amorphous In-Ga-Zn oxide (In:Ga:Zn = 3:1:1), Zn atom (neighbours O at 1.94, 1.99 and 2.00 Å; H at 1.74 Å; nearest metal In at 2.85 Å; 1.74 Å from the defect) at an O vacancy holding one H (charge 0; as H on metal; the missing O was bonded to 2 In and 1 Zn; nearest metals In at 1.9 Å, Zn at 2.0 Å, In at 2.5 Å, Ga at 3.3 Å and In at 3.5 Å) by HSE06 on r2SCAN geometries (remark: not checked against measurements; a learned potential made the glass; it may ionize in a larger cell; the isotropic part lacks core polarization; this form is never the stable one in HSE06) → ⁶⁷Zn isotropic hf coupling -3.2 MHz, smallest-magnitude principal value of the ⁶⁷Zn hyperfine tensor 1.6 MHz, principal ⁶⁷Zn HFCC (middle in magnitude) -4.0 MHz, principal ⁶⁷Zn HFCC (largest in magnitude) -7.3 MHz
amorphous mixed oxide of indium, gallium and zinc in the atomic proportions 4:1:1, Zn atom (neighbours O at 1.83, 1.96 and 2.04 Å; nearest metal Ga at 2.67 Å; 1.85 Å from the defect) at an O vacancy (charge +1; the missing O was bonded to 2 In, 1 Ga and 1 Zn; nearest metals Zn at 1.9 Å, Ga at 2.0 Å, In at 2.5 Å, In at 2.7 Å and Ga at 3.2 Å) by HSE06 on r2SCAN geometries (remark: not checked against measurements; a learned potential made the glass; the structure isn't a minimum in HSE06; the isotropic part lacks core polarization; this form is never the stable one in HSE06) → ⁶⁷Zn isotropic hf coupling 111 MHz, smallest-magnitude principal value of the ⁶⁷Zn hyperfine tensor 97.0 MHz, principal ⁶⁷Zn HFCC (middle in magnitude) 104 MHz, principal ⁶⁷Zn HFCC (largest in magnitude) 131 MHz
low-density amorphous InGaZnO4 (5.24 g/cm³), Zn atom (neighbours O at 1.88 and 1.89 Å; H at 1.56 Å; nearest metal Zn at 2.93 Å; 1.56 Å from the defect) at an O vacancy with one H 2.5 Å away (charge 0; as H on metal; the missing O was bonded to 1 Ga and 2 Zn; the metals nearest to the vacant site are Ga at 1.7 Å, Zn at 1.8 Å, Zn at 2.2 Å, Ga at 3.5 Å and Zn at 3.6 Å) by LAK on r2SCAN geometries (remark: not checked against measurements; a learned potential made the glass; the isotropic part lacks core polarization; this form is never the stable one in HSE06) → ⁶⁷Zn isotropic hf coupling -13.7 MHz, smallest-magnitude principal value of the ⁶⁷Zn hyperfine tensor -9.9 MHz, principal ⁶⁷Zn HFCC (middle in magnitude) -14.7 MHz, principal ⁶⁷Zn HFCC (largest in magnitude) -16.6 MHz
a-Ga-Zn-O (cation ratio Ga:Zn = 1:5), Zn atom (neighbours O at 1.94, 2.03, 2.05 and 2.18 Å; nearest metal Zn at 2.94 Å; 5.17 Å from the defect) at an O vacancy holding one H (charge 0; as H on metal; the missing O was bonded to 2 Ga and 1 Zn; nearest metals Ga at 1.8 Å, Ga at 1.8 Å, Zn at 1.9 Å, Zn at 3.3 Å and Zn at 3.4 Å) by HSE06 on r2SCAN geometries (remark: not checked against measurements; a learned potential made the glass; it may ionize in a larger cell; the isotropic part lacks core polarization; this form is never the stable one in HSE06) → ⁶⁷Zn isotropic hf coupling 9.7 MHz, smallest-magnitude principal value of the ⁶⁷Zn hyperfine tensor 9.0 MHz, principal ⁶⁷Zn HFCC (middle in magnitude) 9.1 MHz, principal ⁶⁷Zn HFCC (largest in magnitude) 10.8 MHz
a-Ga-Zn-O (cation ratio Ga:Zn = 1:2), Zn atom (neighbours O at 1.89, 1.90 and 1.99 Å; nearest metal Ga at 3.02 Å; 4.55 Å from the defect) at an O vacancy with one H 2.1 Å away (charge 0; as H on metal; the missing O was bonded to 1 Ga and 3 Zn; the metals nearest to the vacant site are Ga at 1.7 Å, Zn at 2.1 Å, Zn at 2.4 Å, Zn at 2.4 Å and Zn at 3.3 Å) by HSE06 on r2SCAN geometries (remark: not checked against measurements; a learned potential made the glass; it may ionize in a larger cell; the isotropic part lacks core polarization; this form is never the stable one in HSE06) → ⁶⁷Zn isotropic hf coupling 26.8 MHz, smallest-magnitude principal value of the ⁶⁷Zn hyperfine tensor 26.2 MHz, principal ⁶⁷Zn HFCC (middle in magnitude) 26.5 MHz, principal ⁶⁷Zn HFCC (largest in magnitude) 27.6 MHz
amorphous Ga-Zn oxide (Ga:Zn = 2:1), Zn atom (neighbours O at 1.95, 1.99 and 2.01 Å; H at 1.76 Å; nearest metal Ga at 3.00 Å; 1.76 Å from the defect) at an O vacancy holding one H (charge 0; as H on metal; the missing O was bonded to 2 Ga and 1 Zn; nearest metals Ga at 1.8 Å, Zn at 2.0 Å, Ga at 2.4 Å, Ga at 2.6 Å and Zn at 3.2 Å) by r2SCAN (remark: not checked against measurements; a learned potential made the glass; it may ionize in a larger cell; the isotropic part lacks core polarization; this form is never the stable one in HSE06) → ⁶⁷Zn isotropic hf coupling 66.2 MHz, smallest-magnitude principal value of the ⁶⁷Zn hyperfine tensor 61.7 MHz, principal ⁶⁷Zn HFCC (middle in magnitude) 63.0 MHz, principal ⁶⁷Zn HFCC (largest in magnitude) 73.8 MHz